Simulation summary

Calculations on a two-dimensional structure of In₆Se₅S with DFT (PBE) (remark: doubtful) yield an electron affinity (EA) of 4.32 eV.
With hybrid DFT (HSE06), we obtain for a two-dimensional structure of SnSSe (remark: doubtful) an electron affinity (EA) of 5.10 eV.
With DFT (PBE), we obtain for a sheet of Ga3TeS2 (+3% uniaxial strain in its plane, at right angles to a shortest lattice vector) an electron affinity (EA) of 4.17 eV.
Calculations on a sheet of BiSbSeTe2 (+1.5% uniaxial strain along a shortest lattice vector) with DFT (r2SCAN) yield an electron affinity (EA) of 4.42 eV.
Calculations on a two-dimensional structure of InGaTe₂ with HSE06@PBE yield an electron affinity (EA) of 3.91 eV.
Calculations on a two-dimensional structure of HfNBr with DFT (LDA) yield an electron affinity (EA) of 4.42 eV.
Calculations on a two-dimensional structure of Hf₂ZrS₅Se with WC yield an electron affinity (EA) of 5.30 eV.
With DFT (PBEsol), we obtain for a two-dimensional structure of ZrPtSe₂Te₂ (in-plane strain: -1.5%, biaxial) (remark: doubtful) an electron affinity (EA) of 4.52 eV.
With DFT (PBE), we obtain for a sheet of Mo2SSe3 (-0.75% biaxial strain in its plane) (remark: doubtful) an electron affinity (EA) of 4.10 eV.
Calculations on a two-dimensional structure of HgCl₂ (using the CdCl₂ cell parameters) with PBE0@PBE yield an electron affinity (EA) of 4.15 eV.
With DFT (r2SCAN), we obtain for a sheet of MoSSe (remark: doubtful) an electron affinity (EA) of 3.90 eV.
With DFT (PBE), we obtain for a two-dimensional structure of SnSb₂Te₄ an electron affinity (EA) of 3.60 eV.
With DFT (PBE), we obtain for a two-dimensional structure of PbI₂ an electron affinity (EA) of 3.74 eV.
With DFT (PBEsol), we obtain for a two-dimensional structure of HfPtSSe₃ (in-plane strain: +3%, biaxial) (remark: doubtful) an electron affinity (EA) of 4.90 eV.
With hybrid DFT (HSE06), we obtain for a sheet of LiBiCl4 an electron affinity (EA) of 4.23 eV.
With DFT (PBE), we obtain for a two-dimensional structure of TiSeTe (remark: doubtful) an electron affinity (EA) of 5.11 eV.
Calculations on a two-dimensional structure of TeO₂ with DFT (PBE) yield an electron affinity (EA) of 3.48 eV.
With DFT (r2SCAN), we obtain for a two-dimensional structure of SbVC₂ (in-plane strain: +2.4%, biaxial) (remark: doubtful) an electron affinity (EA) of 5.29 eV.
With hybrid DFT (HSE06), we obtain for a two-dimensional structure of CsF an electron affinity (EA) of 0.83 eV.
With DFT (PBE), we obtain for a two-dimensional structure of In₆TeSSe₄ (+0.8% in-plane uniaxial strain perpendicular to the shortest lattice vector) (remark: doubtful) an electron affinity (EA) of 4.43 eV.
With RPBE, we obtain for a two-dimensional structure of SnSe₂ an electron affinity (EA) of 5.18 eV.
Calculations on a sheet of PbSn3O4 with DFT (PBEsol) (remark: doubtful) yield an electron affinity (EA) of 2.15 eV.
With DFT (r2SCAN), we obtain for a sheet of GeO an electron affinity (EA) of 2.53 eV.
Calculations on a two-dimensional structure of Mo₂SeS₃ (-0.8% uniaxial strain along the shortest lattice vector) with PW91 yield an electron affinity (EA) of 3.99 eV.